Simulation summary

Calculations on Mg1 Sn6 Sr1 (Amm2) with DFT-r2SCAN yield a states at the Fermi level of 0.42 per eV per atom.

Calculations on Co2 Ni3 Pd1 (R-3m) with DFT-r2SCAN yield a states at the Fermi level of 0.95 per eV per atom.

Calculations on monoclinic Cu6Sn5 with DFT-r2SCAN yield a states at the Fermi level of 0.30 per eV per atom.

Calculations on Ba4 O12 Pa3 V1 (Im-3m) with DFT-r2SCAN yield a states at the Fermi level of 0.65 per eV per atom.

With DFT-r2SCAN, we obtain for MgNi2Ge (Cmcm) a states at the Fermi level of 0.32 per eV per atom.

Calculations on Ga2 Ni3 Tm1 (P6/mmm) with DFT-r2SCAN yield a states at the Fermi level of 0.44 per eV per atom.

With DFT-r2SCAN, we obtain for Rh2CoGa (P4/mmm) a states at the Fermi level of 0.53 per eV per atom.

With DFT-r2SCAN, we obtain for Cu3 Hf2 Sc3 (Immm) a states at the Fermi level of 0.91 per eV per atom.

With DFT-r2SCAN, we obtain for Ca2 Ge3 Pt4 (Cmce) a states at the Fermi level of 0.44 per eV per atom.

With DFT-r2SCAN, we obtain for Al3 Au2 La2 (C2/m) a states at the Fermi level of 0.57 per eV per atom.

With DFT-r2SCAN, we obtain for Mg5 Pd6 Si1 (Cmmm) a states at the Fermi level of 0.37 per eV per atom.

With DFT-r2SCAN, we obtain for Al2 C1 Sc6 (Fm-3m) a states at the Fermi level of 0.87 per eV per atom.

Calculations on Fe1 Nb4 Te4 (Pbam) with r2SCAN+rVV10 yield a states at the Fermi level of 0.44 per eV per atom.

With DFT-r2SCAN, we obtain for B2 Mn2 Ni1 Rh5 (P4/mbm) a states at the Fermi level of 0.46 per eV per atom.

With DFT-r2SCAN, we obtain for Ga3 Mg2 Tc1 (R-3m) a states at the Fermi level of 0.33 per eV per atom.

With DFT-r2SCAN, we obtain for Ag1 In1 La1 Y1 (F-43m) a states at the Fermi level of 0.77 per eV per atom.

Calculations on Ni1 Y2 Zn7 (P-4m2) with DFT-r2SCAN yield a states at the Fermi level of 0.56 per eV per atom.

Calculations on Ag4Au4Bi (I4/mmm) with DFT-r2SCAN yield a states at the Fermi level of 0.31 per eV per atom.

With DFT-r2SCAN, we obtain for As1 O1 Ti1 Y1 (P4/nmm) a states at the Fermi level of 0.47 per eV per atom.

Calculations on Cu8 Ga1 Mg3 (R3m) with DFT-r2SCAN yield a states at the Fermi level of 0.42 per eV per atom.

With DFT-r2SCAN, we obtain for Au1 Bi6 Zr10 (P-31m) a states at the Fermi level of 0.67 per eV per atom.

With DFT-r2SCAN, we obtain for Ag3CrS4 (Pmn21) a states at the Fermi level of 0.45 per eV per atom.

With DFT-r2SCAN, we obtain for Co4 Fe3 Ga1 (P4/mmm) a states at the Fermi level of 0.17 per eV per atom.

With DFT-r2SCAN, we obtain for Au1 Mg1 Ti1 Zn1 (F-43m) a states at the Fermi level of 0.52 per eV per atom.